DFT results

We ran spin-polarized r2SCAN+rVV10 on geometries relaxed without spin on a ferroelectric orthorhombic (Pca2_1) ZrO2 (001) film sandwiched between short-circuited NiO2-terminated LaNiO3(001) electrodes (8 cation planes thick, cubic perovskite LaNiO3 strained to fit the film, abrupt single-domain model, polarization counted from cubic fluorite) (remark: the same calculation in HSE06 missed its lab check; the electrode is strained by up to 5.7%; an electrode reconstructed; sensitive to spin; carriers spilled into the film in r2SCAN+rVV10, so barriers and fields reflect a pinned band edge, not the interface) and found that its Schottky barrier for holes ΦBp (P away from the contact) is 0.10 eV and its depth of the valence-band maximum below the electrode Fermi level (P toward the interface) is 0.17 eV.